Simulation summary

| formula | symmetry | theory | calculated density [g/cm3] | formation energy ΔE_cp relative to the most competing phases [meV atom⁻¹] | cohesion energy [eV/atom] |
|---|---|---|---|---|---|
| rhombohedral Ba2BiTaO6 | - | r²SCAN | 8.00 | 10 | 5.91 |
| LiCa7Y2BiS4F16 | Cmmm | r2SCAN+rVV10 | 3.99 | 29 | 5.41 |